crystal; symmetry; system; functional; calculated bandgap energy [eV]
NbI2Br2; No. 8; start: r²SCAN; GW (G0W0@r²SCAN); 1.48